* ZB InP, Mg substitutional on In complexed with antisite P on the In sublattice, charge 0, C1 symmetry, local vibrational mode: the 8th highest of 12 found about its light atoms, in a phonon gap: r²SCAN (remark: its lab check passed, but had no case like this; further local modes may be missing) harmonic wavenumber 208 cm-1, harmonic wavenumber (²⁶Mg in place of ²⁴Mg at the defect's Mg) 207 cm-1
* amorphous indium-gallium oxide (1:1 In:Ga), O atom (neighbours In at 2.03 Å (which has 5 O), In at 2.09 Å (6 O), In at 2.12 Å (5 O)), defect-free, quenched sample 5, 1 eV broadening, energy scale calibrated to ZnO's measured peak: LAK with a full core hole on r2SCAN geometries (remark: such values missed their lab check; a learned potential made the glass) onset of the O K-edge absorption (where the cross-section reaches 0.25 Mb) 531.31 eV, centroid of the O K-edge absorption (over 528 to 548 eV) 538.46 eV, peak energy of the O K-edge absorption (1st of 5 peaks) 532.8 eV, peak energy of the O K-edge absorption (2nd of 5 peaks) 535.6 eV, peak energy of the O K-edge absorption (3rd of 5 peaks) 537.1 eV, peak energy of the O K-edge absorption (4th of 5 peaks) 540.9 eV
* the reaction 2 Ni(EtCp)2(g) + 3 Al(C2H5)3(g) → Ni2Al3(s) + 4 cyclo[C(CHCH3)CHCHCHCH](g) + 9 C2H4(g) + 13/2 H2(g): rev-vdW-DF2 (remark: this method missed its lab check, putting depositions too far uphill) electronic reaction energy 7.71 eV, reaction free energy with each gas at 1 bar (200 °C) -3.22 eV, reaction free energy with each gas at 1 bar (300 °C) -5.11 eV, reaction free energy with each gas at 1 bar (400 °C) -7.00 eV
* gaseous SeMe(SH), name: methyl(sulfanyl)selenium: binary-encounter-Bethe (BEB) theory on G0W0 levels//ωB97X-D3(BJ) (remark: not checked against measurements) total electron-impact ionization cross section at 70 eV 12.1 Å², total electron-impact ionization cross section at 100 eV 11.3 Å², total electron-impact ionization cross section at 200 eV 8.41 Å², total electron-impact ionization cross section at 500 eV 4.70 Å², total electron-impact ionization cross section at 1000 eV 2.79 Å²
* low-cristobalite SiO2(101) (single-silanol coverage: 4.9 nm⁻²), band of the torsion of OH bonded to Si (one mode per cell) at the reacting site before the step Hf-O-H* + AlMe3 → Hf-O-AlMe2* + CH4 (earlier: HfCl4 binds at O-H and loses Cl as HCl, then H2O replaces the grafted group's Cl with OH, releasing HCl (three times)), 1.6 nm² cell: r2SCAN+rVV10 share of the named motion in the band 76 %
* 2H-MoSe2, Er substitutional on Mo: r2SCAN+rVV10 Bader charge of the Er atom (defect charge -2) 1.58 e, Bader charge of the Er atom (defect charge -3) 1.56 e
* the gas-phase protolysis Ir(acac)(CO)2 + (CH3)2NNH2 → Ir(CH3N(CH3)NH)(CO)2 + Hacac, Hacac: acetylacetone (enol), acac: acetylacetonate: transition-state theory with Eckart tunneling on ωB97M-V//ωB97X-D3(BJ) (remark: this method missed its lab check on rates) log10 of the rate constant in cm³ molecule⁻¹ s⁻¹ (100 °C, high-pressure limit) -24.1, log10 of the rate constant in cm³ molecule⁻¹ s⁻¹ (200 °C, high-pressure limit) -22.4, log10 of the rate constant in cm³ molecule⁻¹ s⁻¹ (300 °C, high-pressure limit) -21.2, log10 of the rate constant in cm³ molecule⁻¹ s⁻¹ (400 °C, high-pressure limit) -20.4
* amorphous In-Ga-Zn-O (In:Ga:Zn = 3:2:1), O atom (neighbours Ga at 1.82 Å (which has 3 O), In at 2.15 Å (5 O), In at 2.20 Å (6 O); 3.65 Å from the defect) at an O vacancy holding one H (charge 0; as H on metal; the missing O was bonded to 1 In, 1 Ga and 2 Zn; nearest metals Zn at 1.9 Å, Ga at 1.9 Å, Zn at 2.4 Å, In at 2.4 Å and Ga at 2.6 Å): HSE06 on r2SCAN geometries (remark: a learned potential made the glass; this form is never the stable one in HSE06) net s spin on the atom (in its PAW sphere) 0.003 electrons, net p spin on the atom (in its PAW sphere) 0.061 electrons
* aqueous-phase deprotonation [TiO(C3H4O4)(H2O)4]²⁺ → [TiO(C3H3O4)(H2O)3]⁺ + H⁺ + H2O, ligand, in any protonation state: malonate: r2SCAN-D4/SMD//B3LYP-D4 with no outer waters and a literature proton hydration energy (remark: the same calculation in ωB97M-V/SMD missed its lab check; the method's mean absolute error on like measurements is 4.0 log units) pKa at 25 °C -8.1
* Al(C2H5)2(hfac) adsorbed on Al/Cu-terminated η2-CuAl(001) (axes b < c < a), hfac: hexafluoroacetylacetonate: rev-vdW-DF2 shortest bond from adsorbate O to surface Al 1.91 Å, shortest bond from adsorbate C to surface Al 2.21 Å, longest Al-C bond length within the adsorbate 2.00 Å, longest C-C bond length within the adsorbate 1.54 Å, longest Al-O bond length within the adsorbate 1.92 Å, longest O-C bond length within the adsorbate 1.47 Å
* cubic Y2O3 (Ia-3), Al on Y's site next to Ca on Y's site, charge 0, spin 1/2, on the Y site with 6 O at a mean 2.28 Å and the Y site with 6 O at a mean 2.28 Å, about C1 symmetry, nucleus: O with 1 Al at 1.88 Å and 3 Y at 2.40 to 2.59 Å, 2.72 Å from the atom with the most spin: HSE06 (remark: a lower, rearranged state exists) principal ¹⁷O hyperfine value (smallest in size) 2.90 MHz, principal ¹⁷O hyperfine value (middle in size) 3.24 MHz, principal ¹⁷O hyperfine value (largest in size) -46.2 MHz, core-polarization part of the isotropic ¹⁷O hyperfine coupling 14.0 MHz
* wurtzite AlN (P6_3mc), Li substitutional on Al, charge 0, spin 1, about Cs symmetry, nucleus: N with 3 Al at 1.89 to 1.91 Å and 1 Li at 2.20 Å, with the most spin, mean of 2 alike: HSE06 net p spin on the atom (in its PAW sphere) 0.483 electrons
* loss of one H atom from adsorbed HCOOH to the Rh(100) surface, leaving HCOO* and H*: rev-vdW-DF2 (remark: not checked against measurements) reaction energy (each species adsorbed separately) -0.68 eV
* (V_O + H) near the interface of β-Ga2O3(-201) with overlying amorphous Al2O3, 5.0 Å into the amorphous Al2O3 from interface 1: HSE06 (remark: one site in one model; shallow levels aren't counted; the passivant doesn't stay bonded at the defect) stable charge with the Fermi level at the VBM of β-Ga2O3 3 e, stable charge with the Fermi level at the CBM of β-Ga2O3 1 e
* MFM capacitor at 0 V (ferroelectric: Pca21 Hf0.5Zr0.5O2 (001), both electrodes: Si-terminated CoSi2 (001)), 8 cation planes thick, ordered alloy, fluorite-type CoSi2 strained to fit the film, abrupt single-domain model, polarization counted from cubic fluorite, with 1/2 O removed and 1/2 F added for each outermost cation at its top interface, polarized toward the top interface: r2SCAN+rVV10 (remark: not checked against measurements; the electrode is strained by up to 5.1%) out-of-plane electric field in the film (negative if it opposes the polarization) 1.4 MV/cm
* Zn(C2H5)2(ads) → Zn(C2H5)(ads) + C2H5(ads) on Co(0001): harmonic transition-state theory on optB88-vdW//rev-vdW-DF2 (remark: the same calculation in rev-vdW-DF2 missed its lab check on barriers; it probably has a faster way to split; no saddle, as the path falls straight to the products; a reactant or product has no intact minimum) log10 of the backward rate constant in s⁻¹ (300 °C, per site at unit coverages) 2.6